First-principles data

| Formula | Space group | Case | Theory | Result |
|---|---|---|---|---|
| BaUP2S8 | P42/mbc | at 300 K | r2SCAN+rVV10 | frequency below which heat is carried (50%) 29 cm-1; frequency below which heat is carried (90%) 60 cm-1 |
| chromium(II) orthosilicate | Fddd | at 600 K | r2SCAN+U | median speed (heat carriers along the best direction) 3.2 km/s; median lifetime (heat carriers along the best direction) 3.9 ps |